DFT results

1. monoclinic Nb2Mn4Zn3C3 in C2/c, #15: DFT (r2SCAN) resistivity times mean free path along worst axis 78.9 ×10⁻¹⁶ Ω m²
2. monoclinic Ag6Au3Sn in P21/m, #11: DFT (r2SCAN) resistivity times mean free path along worst axis 16.7 ×10⁻¹⁶ Ω m²